Simulation summary

According to MACE-MPA-0 (machine-learned potential), ordered Hf<sub>0.75</sub>Ti<sub>0.25</sub>Ir in Imm2 ((100) biaxial strain, ε<sub>∥</sub> = -1.5%, ε<sub>⊥</sub> = 0) has an energy relative to the unstrained cell of 11.24 meV/atom and a mean in-plane stress, positive in tension of -7.367 GPa.
According to rev-vdW-DF2, 2H-tungsten diselenide in P6<sub>3</sub>/mmc (+1.5% equibiaxial strain in (0001)) has an energy relative to the unstrained cell of 5.778 meV/atom and a mean in-plane stress, positive in tension of 3.181 GPa.
According to DFT-PBEsol, zinc-blende SiGe in F-43m (+1.5% shear strain between [001] and [110]) has an energy relative to the unstrained cell of 1.040 meV/atom and a shear stress of 1.047 GPa.
According to DFT-PBEsol, Al<sub>2</sub>NP in P3m1 (+1.6% equibiaxial strain in (11-20)) has an energy relative to the unstrained cell of 5.183 meV/atom and a mean in-plane stress, positive in tension of 3.591 GPa.
At the MACE-MPA-0 (machine-learned potential) level, Mg<sub>6</sub>NiPtPd<sub>4</sub> in I4/mmm (+0.8% [001] uniaxial strain) (remark: doubtful: it relaxed to a cell whose proportions differ from the given one's by over 8%) shows an energy relative to the unstrained cell of 0.107 meV/atom and a uniaxial stress, positive in tension of 0.265 GPa.
According to r2SCAN+D3(BJ)-ATM+SOC, RbCdCl<sub>3</sub> (rubidium cadmium chloride) in P6<sub>3</sub>/mmc ((10-10) biaxial strain, ε<sub>∥</sub> = +1.5%, ε<sub>⊥</sub> = 0) has an energy relative to the unstrained cell of 1.753 meV/atom and a mean in-plane stress, positive in tension of 0.632 GPa.
At the DFT (LDA) level, In<sub>4</sub>GaP<sub>2</sub>Sb<sub>3</sub> in R3m ((0001) biaxial strain, ε<sub>∥</sub> = +2%, ε<sub>⊥</sub> = 0) shows an energy relative to the unstrained cell of 9.040 meV/atom and a mean in-plane stress, positive in tension of 2.401 GPa.
At the DFT-r2SCAN level, Li4AgCl5 in R3m (-1% uniaxial strain along [1-100]) shows an energy relative to the unstrained cell of 0.133 meV/atom and a uniaxial stress, positive in tension of -0.194 GPa.